Calculated properties

## ScCuAsP (P4/nmm)
r²SCAN+rVV10 results
mass density: 5.63 g/cm³
formation energy with respect to competing phases: 13 meV atom⁻¹
cohesive energy of the solid: 4.61 eV atom⁻¹
total DOS at the Fermi energy: 0.17 per eV per atom

## HfTaPb5Te (P4/nmm, #129)
PBEsol results
mass density: 11.59 g/cm³
total DOS at the Fermi energy: 0.57 per eV per atom

## lithium lanthanum tungstate (P1, #1)
r2SCAN results
mass density: 6.51 g/cm³
formation energy with respect to competing phases: 20 meV atom⁻¹
cohesive energy of the solid: 6.41 eV atom⁻¹

## Tc2AlSi2 (I4/mmm, #139)
r2SCAN results
mass density: 7.02 g/cm³
formation energy with respect to competing phases: -1 meV atom⁻¹
cohesive energy of the solid: 5.71 eV atom⁻¹
total DOS at the Fermi energy: 0.69 per eV per atom

## Li2PtH3 (Immm, #71)
r2SCAN results
mass density: 6.34 g/cm³
cohesive energy of the solid: 3.12 eV atom⁻¹
total DOS at the Fermi energy: 0.081 per eV per atom

## Li2La2Ge2I3 (P-3m1)
r²SCAN+rVV10 results
mass density: 5.36 g/cm³
cohesive energy of the solid: 3.88 eV atom⁻¹
total DOS at the Fermi energy: 0.198 per eV per atom

## cubic perovskite PbMoO3
r2SCAN results
mass density: 9.04 g/cm³
formation energy with respect to competing phases: 109 meV atom⁻¹
cohesive energy of the solid: 5.10 eV atom⁻¹
total DOS at the Fermi energy: 0.31 per eV per atom

## Sr3Al4Si2 (P-3m1, #164)
r2SCAN results
mass density: 3.03 g/cm³
formation energy with respect to competing phases: 35 meV atom⁻¹
cohesive energy of the solid: 3.61 eV atom⁻¹
total DOS at the Fermi energy: 0.40 per eV per atom

## silver(I) thiocyanate (P63mc, #186)
r2SCAN results
mass density: 3.03 g/cm³
formation energy with respect to competing phases: 294 meV atom⁻¹
cohesive energy of the solid: 4.32 eV atom⁻¹
lab value: AgSCN (C2/c): density = 3.746 g/cm³

## RbHg(CO3)F (P-6, #174)
r2SCAN results
mass density: 5.41 g/cm³
formation energy with respect to competing phases: -57 meV atom⁻¹
cohesive energy of the solid: 4.21 eV atom⁻¹

## KIrCdH6 (F-43m, #216)
r2SCAN results
mass density: 5.52 g/cm³
formation energy with respect to competing phases: 138 meV atom⁻¹

## NdZnPO (R-3m, #166)
r2SCAN results
mass density: 5.99 g/cm³
formation energy with respect to competing phases: -94 meV atom⁻¹

## KB2F7 (C2, #5)
r²SCAN+rVV10 results
mass density: 2.39 g/cm³
cohesive energy of the solid: 5.13 eV atom⁻¹

## Hg3Sb2OF6 (C2, #5)
r2SCAN results
mass density: 6.23 g/cm³
cohesive energy of the solid: 2.92 eV atom⁻¹

## ThHg (Pm-3m)
r²SCAN+rVV10 results
mass density: 13.08 g/cm³
cohesive energy of the solid: 3.80 eV atom⁻¹
total DOS at the Fermi energy: 0.852 per eV per atom

## BaSnV2O8 (C2/m, #12)
r2SCAN results
mass density: 4.24 g/cm³
formation energy with respect to competing phases: -8 meV atom⁻¹
cohesive energy of the solid: 5.72 eV atom⁻¹

## Mg3ScAl5Si3N12 (P1, #1)
r2SCAN results
mass density: 3.24 g/cm³
cohesive energy of the solid: 5.62 eV atom⁻¹

## Y2Th3MoO12 (P4/nbm)
r2SCAN results
mass density: 7.75 g/cm³
formation energy with respect to competing phases: 15 meV atom⁻¹
cohesive energy of the solid: 7.34 eV atom⁻¹

## HoMgO3 (Pnma, #62)
r2SCAN results
mass density: 6.88 g/cm³
formation energy with respect to competing phases: 234 meV atom⁻¹

## magnesium tetraphosphide (P21/c, #14)
r2SCAN results
mass density: 2.49 g/cm³
formation energy with respect to competing phases: -111 meV atom⁻¹
cohesive energy of the solid: 3.45 eV atom⁻¹
lab value: density = 2.56 g/cm³ (CdP4 type, powder, directly measured density)

## In2HSe3I (Cm, #8)
r²SCAN+rVV10 results
mass density: 4.85 g/cm³
formation energy with respect to competing phases: 69 meV atom⁻¹
cohesive energy of the solid: 2.91 eV atom⁻¹

## HfSiTe4 (P21/m)
r²SCAN+rVV10 results
mass density: 6.32 g/cm³
formation energy with respect to competing phases: 104 meV atom⁻¹
cohesive energy of the solid: 4.01 eV atom⁻¹
total DOS at the Fermi energy: 0.24 per eV per atom

## TiVGe (P4/nmm, #129)
r2SCAN results
mass density: 6.35 g/cm³
formation energy with respect to competing phases: -48 meV atom⁻¹
cohesive energy of the solid: 5.04 eV atom⁻¹
total DOS at the Fermi energy: 0.56 per eV per atom

## Sr4NiAu (Pmc21, #26)
PBEsol results
mass density: 4.74 g/cm³
total DOS at the Fermi energy: 0.73 per eV per atom